DFT (r2SCAN) predicts that a neutral Ga vacancy (VGa) in GaPt2Ti3 (space group P4/mmm) (24-atom cell) has a density of states N(E) averaged over approximately E_F ± 0.4 eV of 0.965 states/eV per atom. r2SCAN+SOC gives Ta at the Nb position (TaNb) (site 3 of 6) in HfMoN8Nb6 (space group Pmm2) (1 in 12) (remark: doubtful: it includes the strain energy of another functional's geometry) a substitutional energy of 0.11 eV. hybrid DFT (HSE06) predicts that ScInCrO6 (space group Fmm2) has a 50th-percentile optical transition energy of 6.930 eV. DFT (r2SCAN) predicts that a neutral Fe vacancy (VFe) (next to 9 Fe, 1 Mn and 2 Ni) in Fe4MnNi (space group P-1) (36-atom cell, from the pure elements) (remark: doubtful: it includes the strain energy of another functional's geometry) has a defect formation enthalpy ΔH_f of 0.68 eV.